DFT results

Crystal & Space group & System & Functional & Remark & Result \\
\hline
gas-phase reaction SiMe3(NHMe) → SiHMe3 + HN=CH2 & - & - & transition-state theory on CCSD(T)//PBE0-D3(BJ) & not checked against measurements & lg(k∞/s⁻¹) at T = 200 °C -25.7; lg(k∞/s⁻¹) at T = 300 °C -19.1; lg(k∞/s⁻¹) at T = 400 °C -14.4 \\
amorphous Al2O3 with 7.2 OH per nm² & - & O atom (bonded to H and C; accepting an H bond from O, donating an H bond to O) of intact adsorbed acetylacetone (enol), coverage 0.90 per nm² & r2SCAN ΔSCF on r2SCAN+rVV10 geometries & one small patch, and a learned potential made the glass; the surface is metastable, as it has a lower form & BE(O 1s) relative to E_vac of the surface prior to adsorption (single-line experimental calibration) 539.29 eV; EB(O 1s) − EB(substrate O 1s) 3.26 eV; ΔBE_initial(O 1s) vs. substrate peak 2.84 eV; final-state (screening) contribution to the O 1s binding energy shift from the substrate line 0.42 eV \\
CH2F2 adsorbed on hydroxylated anatase TiO2(001), with 4.7 terminal OH per nm² & - & coverage 0.78 per nm², intact & r2SCAN+rVV10 & the real surface's reconstruction is left out & Q_Bader(adsorbate), net -0.01 e; adsorbate-induced shift of the vacuum level 0.04 eV \\
solid Ti(C12H26N2O2)(OiPr)2 (C12H26N2O2 has SMILES CN(CCN(C)CC(C)(C)[O-])CC(C)(C)[O-]) & - & P-1 phase, molecular solid, 2 formula units in each primitive cell & PBE0-D4//rev-vdW-DF2 & the same calculation in rev-vdW-DF2 missed its lab check on differences between like compounds & energy of sublimation in the static-lattice approximation 102.0 kJ/mol; estimated sublimation enthalpy ΔH_sub at 298 K (static ΔE_sub − 2RT) 97.0 kJ/mol; DFT-D4 dispersion term in the electronic sublimation energy 115.2 kJ/mol \\
HfSiO4 & I41/amd & vacancy of O next to a vacancy of Si, charge -1, spin 1/2, about C1 symmetry, nucleus: Hf with 8 O at 1.99 to 2.41 Å, 2.13 Å from the atom with the most spin & PBEsol on HSE06 geometries & this charge is never the stable one; the isotropic part lacks core polarization & ¹⁷⁷Hf Fermi contact hyperfine interaction -2.20 MHz; ¹⁷⁷Hf anisotropic hyperfine parameter b (A∥ = a + 2b) 1.50 MHz \\
(111)-oriented SrTiO3/CaTiO3 perovskite superlattice & - & 2/2 cation-plane stacking, zero stress, P1 symmetry, pseudocubic a ≤ b ≤ c & PBEsol on r2SCAN+rVV10 geometries & this method missed its lab check & optical dielectric constant ε_opt (E ∥ a) 6.32; electronic dielectric constant ε∞ along b 6.30; clamped-ion dielectric constant in the c direction 6.30 \\
CH2NH* → CH2N* + H* on the Mo/N-terminated β-Mo2N(001) surface & - & - & harmonic transition-state theory on r2SCAN+rVV10//rev-vdW-DF2 & the same calculation in rev-vdW-DF2 missed its lab check on barriers & log10 of the forward rate constant in s⁻¹ at 200 °C 1.1; log10 of the forward rate constant in s⁻¹ at 300 °C 3.3; log10 of the forward rate constant in s⁻¹ at 400 °C 4.8; common logarithm of the rate constant of the back reaction in s⁻¹ per site, at 300 °C and unit coverages 2.2; log10 of the reactive sticking coefficient at 300 °C 0.0 \\
a 4-atom Pt cluster on monolayer WSe2 & - & lowest form found, unreacted with the surface & rev-vdW-DF2 & the same calculation in r2SCAN+rVV10 missed its lab check; the program warned about an electronic state & dissociation energy for loss of one atom as an isolated adatom 1.94 eV; cluster binding energy per atom with respect to atoms in vacuum (> 0 if bound) 3.73 eV \\